Task: estimate the WC result for AuRhGeSe4 in Imma (remark: doubtful: it includes the strain energy of another functional's geometry).
Answer: formation energy per atom -0.2 eV/atom

Task: estimate the DFT-PBEsol result for ZrWO4 in I41/amd.
Answer: formation energy per atom -2.5 eV/atom

Task: estimate the SevenNet-0 (machine-learned potential) result for Mg4AgGa5 in P4/mmm.
Answer: formation energy per atom -0.1 eV/atom

Q: What does hybrid DFT (HSE06) give for MgHfN2 in R-3m (remark: doubtful: it includes the strain energy of another functional's geometry)?
A: The formation energy per atom is -1.6 eV/atom.

Q: What does WC give for Mg3SnSTeSe2 in Cm?
A: The formation energy per atom is -1.0 eV/atom.

Q: What does DFT-PBEsol give for VTaC2 in C2/m?
A: The formation energy per atom is -0.6 eV/atom.

Q: What does vdW-DF-cx give for Ta3Nb3In2 in I4mm (remark: doubtful: it includes the strain energy of another functional's geometry)?
A: The formation energy per atom is 0.0 eV/atom.

Q: What does N12 give for CrPd2O6 in C2/m (remark: doubtful: it includes the strain energy of another functional's geometry)?
A: The formation energy per atom is -0.7 eV/atom.

Task: estimate the optB86b-vdW result for NiPd3Cu2Sn2 in Pmmm (remark: doubtful: it includes the strain energy of another functional's geometry).
Answer: formation energy per atom -0.3 eV/atom

Q: What does PET-OMat-S (machine-learned potential) give for PdCoNiAuIn6 in Pm?
A: The formation energy per atom is -0.2 eV/atom.

When U3Si (I4/mcm) is measured, the formation enthalpy is -22 kcal/mol, or -0.239 eV/atom (298 K).
Task: estimate the PET-OMat-S (machine-learned potential) result for U3Si in I4/mcm.
Answer: formation energy per atom -0.3 eV/atom

Q: What does DFT (r2SCAN) give for CsY2Br7 in Cmmm?
A: The formation energy per atom is -2.3 eV/atom.

Q: What does MACE-MPA-0 (machine-learned potential) give for Co2NiAl3 in P4/mmm?
A: The formation energy per atom is -0.6 eV/atom.

Q: What does rev-vdW-DF2 give for Pt3TiTeSe7 in Cm (remark: doubtful: it includes the strain energy of another functional's geometry)?
A: The formation energy per atom is -0.5 eV/atom.

Q: What does DFT-PBEsol give for Mg2Mo3O8 in P63mc (remark: doubtful: a label or description may not fit the structure that was computed)?
A: The formation energy per atom is -2.3 eV/atom.

Task: estimate the SevenNet-0 (machine-learned potential) result for V3Mn2Co in P4/mmm.
Answer: formation energy per atom -0.2 eV/atom

Task: estimate the rev-vdW-DF2 result for an isolated sheet of FeCoPI in Pmm2 (1L nanosheet).
Answer: formation energy per atom 0.0 eV/atom

Task: estimate the hybrid DFT (HSE06) result for Li3NbO4 in Pmn21.
Answer: formation energy per atom -2.5 eV/atom

Task: estimate the DFT (LDA) result for TiTa2Si4Ge2 in P1 (remark: doubtful: it includes the strain energy of another functional's geometry).
Answer: formation energy per atom -0.5 eV/atom

Task: estimate the hybrid DFT (HSE06) result for Sr2La3ScSn2O12 in R3.
Answer: formation energy per atom -2.9 eV/atom

Task: estimate the DFT-PBEsol result for Co3Pd2 in P63/mmc.
Answer: formation energy per atom 0.1 eV/atom

Q: What does mBEEF give for KTl2TaSe4 in I-42m (remark: doubtful: it includes the strain energy of another functional's geometry)?
A: The formation energy per atom is -0.8 eV/atom.

Task: estimate the DFT (r2SCAN) result for Au3Sn2Ge2 in C2/m.
Answer: formation energy per atom 0.0 eV/atom

Task: estimate the DFT-PBEsol result for Hf6HgBiPb in P-6.
Answer: formation energy per atom -0.1 eV/atom

Q: What does PET-MAD-S 1.6 (machine-learned potential) give for AgCNTe in Pnnm?
A: The formation energy per atom is 0.3 eV/atom.

Q: What does MS0 give for Mg2Hf3ZrIn2 in Fmmm (remark: doubtful: it includes the strain energy of another functional's geometry)?
A: The formation energy per atom is -0.2 eV/atom.

Q: What does SevenNet-0 (machine-learned potential) give for MnPt4Ni4 in I4/mmm?
A: The formation energy per atom is -0.1 eV/atom.

Task: estimate the hybrid DFT (HSE06) result for La4Ag2O in I4/mmm (remark: doubtful: it includes the strain energy of another functional's geometry).
Answer: formation energy per atom -0.9 eV/atom

Task: estimate the rev-vdW-DF2 result for β-Mn-type Mo3Al2C (remark: doubtful: it includes the strain energy of another functional's geometry).
Answer: formation energy per atom -0.2 eV/atom

Task: estimate the DFT (r2SCAN) result for Ca3Zn2Cd2 in Immm.
Answer: formation energy per atom -0.3 eV/atom

Q: What does DFT-PBEsol give for InGa2AlS6 in C2/c?
A: The formation energy per atom is -0.7 eV/atom.

Q: What does PET-OMat-S (machine-learned potential) give for La3IrSn3Ge2 in P-62m?
A: The formation energy per atom is -0.7 eV/atom.